Calculated properties

Formula, Theory, Remark, E_f relative to Al(s) and HCl(g) [eV]
AlHCl adsorbed on Al-terminated γ-TiAl(110), RPBE//rev-vdW-DF2, "the same calculation in rev-vdW-DF2 missed its lab check; some starts fell apart, so it may be short-lived", -1.67